Calculated properties

Within r2SCAN molecular dynamics, a recoiling S atom in tungsten disulfide (2H, 3-fold W-coordinated PKA, 150 atoms, T = 0 K, r2SCAN+rVV10 lattice constants, PKA direction [-1 0.24 0.76 0.03] at 38° to a bond, impact parameter 0.9 Å on the S atom 3.0 Å ahead) (remark: not checked against measurements; from the kinematics of one head-on collision with a free atom) is found to have a minimum Xe ion energy to give the threshold recoil (for any lasting damage) of 31.2 eV and a minimum electron energy to give the threshold recoil (for any lasting damage) of 234 keV.
A recoiling N atom in disilicon dinitride oxide (Si2N2O-type structure (a > b > c), 3 Si neighbours, 200 atoms, 0 K, knock-on launched ≈3° from [001], 63° off the nearest bonded-neighbour direction, 0.2 Å impact parameter with the N atom 4.8 Å ahead) was studied in r2SCAN molecular dynamics (remark: this method missed its lab check in oxides; from the kinematics of one head-on collision with a free atom), where its minimum Xe ion energy to give the threshold recoil (for any lasting damage) equals 169 eV and its minimum electron energy to give the threshold recoil (for any lasting damage) equals 293 keV.
A recoiling Te atom in antimony telluride (tetradymite-type host, struck atom bonded to 6 Sb, 140-atom supercell, 0 K, lattice from r2SCAN+rVV10, kick about 3° from [11-20], 45° from a neighbour bond, straight-line path 0.2 Å from the Te atom 4.3 Å ahead) was studied in r2SCAN molecular dynamics (remark: not checked against measurements; may depend on the cell's size, as an interstitial ended nearer an image of its vacancy; from the kinematics of one head-on collision with a free atom), where its minimum Xe ion energy to give the threshold recoil (for any lasting damage) equals 21.6 eV and its minimum electron energy to give the threshold recoil (for any lasting damage) equals 732 keV.
Within r2SCAN molecular dynamics, a recoiling S atom in molybdenum disulfide (2H polytype, coordinated by 3 Mo, 150-atom supercell, T = 0 K, r2SCAN+rVV10 lattice parameters, recoil direction about 3° from [10-10] and 65° from the direction to a bonded neighbor, impact parameter 1.4 Å with the Mo atom 3.7 Å ahead) (remark: not checked against measurements; from the kinematics of one head-on collision with a free atom) is found to have a minimum Xe ion energy to give the threshold recoil (for any lasting damage) of 23.8 eV and a minimum electron energy to give the threshold recoil (for any lasting damage) of 185 keV.